DFT results

Task: estimate the rev-vdW-DF2 on r2SCAN+rVV10 geometries result for the reaction Nb-O + H2S → Nb-SH + H-O of one molecule with one Nb-O bond in amorphous phase of Nb2O5 (at one 1.83 Å bond picked for a low product, with the attacked Nb bonded to 5 O, and the leaving O to 2 Nb at an angle of 109° to the bond) (remark: the same calculation in r2SCAN+rVV10 missed its lab check on reaction energies; a learned potential made the glass; other bonds change too; the search is unsure in glasses with a metal; the attacked bond doesn't fully break).
Answer: reaction energy ΔE referenced to the isolated molecule and the bare glass, negative if favorable -0.54 eV

Q: What does RPBE//r2SCAN+rVV10 give for the reaction O-H* + O-B(NMe2)2* → (O)2B(NMe2)* + HNMe2 (later ligand exchange; following O-H* + B(NMe2)3 → O-B(NMe2)2* + HNMe2; the grafted B is bonded to one O of the surface) on OH-terminated amorphous SiO2 (4.1 OH nm⁻²) (1.45 nm² cell) (remark: not checked against measurements; one patch of a glass that a learned potential made)?
A: The energy of reaction including desorption of the gaseous product is -0.39 eV, the best-site reaction energy to the separated products is -0.77 eV, the ΔE to the adsorbed products (before desorption) is -0.10 eV and the energy change on desorption of the product molecule (adsorbed → gas) is -0.28 eV.

Q: What does optB88-vdW//rev-vdW-DF2 give for the surface reaction Al(CH3CH(CH2)CH3)2(ads) + RuF5(ads) → Al(CH3CH(CH2)CH3)2F(ads) + RuF4(ads) on Al/Ru-terminated RuAl(110) (remark: this method puts whole depositions too far uphill)?
A: The reaction energy E_rxn, non-interacting separate adsorbates is -1.64 eV.

Task: estimate the rev-vdW-DF2 result for the reaction SiF2N(CH3)2* → N(CH3)2* + SiF2* on Mo/Si-terminated tetragonal MoSi2(110) (remark: not checked against measurements).
Answer: reaction energy E_rxn, non-interacting separate adsorbates 0.64 eV

Q: What does optB88-vdW//rev-vdW-DF2 give for the surface reaction cyclo[CCCHCHCH](a) → CCHCHCHC(a) on the Rh(100) facet (remark: not checked against measurements)?
A: The reaction energy E_rxn, non-interacting separate adsorbates is -0.63 eV.

Task: estimate the r2SCAN+rVV10 result for the ligand transfer O* + SOF2 → O-SOF* + F*, which hands F to a top Mg atom (originally bonded to 5 O) on clean MgO(100) surface (1.41 nm² cell) (remark: not checked against measurements; a halogen has also taken the site of a surface O; its electronic state is in doubt; other bonds change too).
Answer: reaction energy relative to the separated reactants -1.19 eV

Q: What does r2SCAN+rVV10 give for the etch step (*N)2(*NH)Si(NH2) + HF(g) + HF(g) → (*N)2(*NH)SiF + HF(g) + NH3(g) (HF replacing NH2, with a second HF as the proton's relay) on non-crystalline Si3N4 with surface concentrations [NH2] = 4.3 nm⁻² and [NH] = 4.3 nm⁻² (at the Si that starts bonded to N at 1.71, N at 1.71, N at 1.81 and N at 1.85 Å, whose 1.71 Å bond breaks, 1.16 nm² cell) (remark: not checked against measurements; its edge-sharing tetrahedra may be unusually reactive; one patch of a glass that a learned potential made; one site of one small amorphous model; the surface is metastable, as it has a lower form)?
A: The ΔE (separated reactants → separated products) is -1.01 eV.

Task: estimate the optB88-vdW//rev-vdW-DF2 result for Mo(NH2)(PF3)5* → Mo(PF3)5* + NH2* on the Mo/N-terminated β-Mo2N(001) surface (remark: this method puts whole depositions too far uphill).
Answer: reaction energy E_rxn, non-interacting separate adsorbates -1.33 eV

Task: estimate the r2SCAN+rVV10//rev-vdW-DF2 result for the surface step Ti(C6H6)(ads) → Ti(ads) + C6H6(ads) on TiN(100) with mixed N/Ti termination (remark: this method puts whole depositions too far uphill).
Answer: reaction energy E_rxn, non-interacting separate adsorbates 1.93 eV

Q: What does RPBE//rev-vdW-DF2 give for the surface reaction C2H2* → CHC* + H* on aluminum-terminated D023-ZrAl3(110) (remark: not checked against measurements)?
A: The reaction energy E_rxn, non-interacting separate adsorbates is 0.84 eV.

Q: What does rev-vdW-DF2 give for CH2CCN* → CH2CC* + N* on Al/Cu-terminated θ-CuAl2(101) (remark: not checked against measurements; the surface itself rearranges)?
A: The reaction energy E_rxn, non-interacting separate adsorbates is -0.82 eV.

Task: estimate the PBE0-D3(BJ) on r2SCAN+rVV10 geometries result for the reaction Zn-O + HF → Zn-F + H-O of one molecule with one Zn-O bond in amorphous phase of Zn2SiO4 (at one 2.03 Å bond picked for a low product, with the attacked Zn bonded to 4 O, and the leaving O to 1 Si and 2 Zn at angles of 91° and 139° to the bond) (remark: the same calculation in r2SCAN+rVV10 missed its lab check on reaction energies; a learned potential made the glass; other bonds change too; the search is unsure in glasses with a metal; the molecule splits at another bond first; the attacked bond doesn't fully break).
Answer: reaction energy ΔE referenced to the isolated molecule and the bare glass, negative if favorable -1.60 eV

Q: What does optB88-vdW//rev-vdW-DF2 give for the loss of one H atom from adsorbed CHC to the Ru(0001) surface, leaving C2* and H*, at a fluorine precoverage of 11.8 atoms per nm² (1.02 nm² cell) (remark: not checked against measurements; the layer rearranges into a higher form than its reference, and a lower one may exist)?
A: The reaction energy E_rxn, non-interacting separate adsorbates is 1.37 eV.

Q: What does optB88-vdW//rev-vdW-DF2 give for the elementary step CH3C(CH)N* → CH2C(CH)N* + H* at the Co/Si-terminated (110) surface of CoSi2 (remark: not checked against measurements)?
A: The reaction energy E_rxn, non-interacting separate adsorbates is 0.13 eV.

Q: What does rev-vdW-DF2 on r2SCAN+rVV10 geometries give for the reaction Si-O + H2S → Si-SH + H-O of one molecule with one Si-O bond in amorphous silicon oxycarbide with 9% C and no H (modelled as Si42C10O64) (mean over 3 typical bonds) (remark: the same calculation in r2SCAN+rVV10 missed its lab check on reaction energies; the glass is a bond-switching model)?
A: The reaction energy ΔE referenced to the isolated molecule and the bare glass, negative if favorable is 1.65 eV.

Q: What does RPBE//rev-vdW-DF2 give for the elementary step CCCHCHCO* + * → CCHCHCC* + O* on Ir(100) (remark: not checked against measurements)?
A: The reaction energy E_rxn, non-interacting separate adsorbates is 0.46 eV.

Q: What does optB88-vdW//rev-vdW-DF2 give for HfCl4* + SiH3* → HfCl3* + SiH3Cl* on Si-terminated HfSi(210), indexed in the b < c < a setting (remark: this method puts whole depositions too far uphill)?
A: The reaction energy E_rxn, non-interacting separate adsorbates is 0.53 eV.

Q: What does rev-vdW-DF2 give for the reaction Si3H8* → SiH3SiH2* + SiH3* on Ni-terminated δ-Ni2Si(100) (axes b < a < c) precovered with 13.4 Si per nm² (1.05 nm² cell) (remark: not checked against measurements; the surface itself rearranges)?
A: The reaction energy E_rxn, non-interacting separate adsorbates is -1.51 eV.

Task: estimate the optB88-vdW//rev-vdW-DF2 result for the reaction SiH2I2* → SiH2I* + I* on Si-terminated IrSi(011) (axes b < a < c) precovered with 8.3 I per nm² (1.57 nm² cell) (remark: not checked against measurements; the layer rearranges into a higher form than its reference, and a lower one may exist; an adsorbed state may be short-lived).
Answer: reaction energy E_rxn, non-interacting separate adsorbates 1.56 eV

Q: What does optB88-vdW//rev-vdW-DF2 give for the reaction Hf(cyclo[CCHCHCHCH])(NH)* → Hf(NH)* + cyclo[CCHCHCHCH]* on Hf/N-terminated HfN(100) (remark: this method puts whole depositions too far uphill)?
A: The reaction energy E_rxn, non-interacting separate adsorbates is 1.34 eV.

Q: What does RPBE//rev-vdW-DF2 give for the reaction Ni(EtCp)2* + H* → Ni(EtCp)* + EtCpH* on Al-terminated Ni2Al3(10-11) (EtCpH: 1-ethylcyclopentadiene) (remark: this method puts whole depositions too far uphill)?
A: The reaction energy E_rxn, non-interacting separate adsorbates is -2.53 eV.

Q: What does r2SCAN+rVV10//rev-vdW-DF2 give for the reaction AlH(acac)* → Al(acac)* + H* on Al-terminated NiAl(100) (acac: acetylacetonate) (remark: this method puts whole depositions too far uphill)?
A: The reaction energy E_rxn, non-interacting separate adsorbates is 0.31 eV.

Q: What does rev-vdW-DF2 on r2SCAN+rVV10 geometries give for the reaction Si-CH3 + CH3OH → Si-OCH3 + CH4 of one molecule with one Si-CH3 bond in OSG (SiCOH) with one methyl group per three Si atoms (modeled as Si30C10O55H30) (at one 1.84 Å bond picked as typical, with the attacked Si bonded to 3 O and 1 C, and the leaving C to 3 H and 1 Si at angles of 109°, 111° and 112° to the bond) (remark: the same calculation in r2SCAN+rVV10 missed its lab check on reaction energies; the glass is a bond-switching model)?
A: The ΔE_r (free gas + empty glass → reacted glass + free gaseous byproduct, < 0 if favorable) is -1.17 eV.

Q: What does RPBE//rev-vdW-DF2 give for SiH2I2* dissociation to SiHI2* + H* on the Ru/Si termination of CsCl-type RuSi(110), Si-precovered at 14.4 nm⁻² (0.97 nm² cell) (remark: not checked against measurements; the surface itself rearranges)?
A: The reaction energy E_rxn, non-interacting separate adsorbates is -0.54 eV.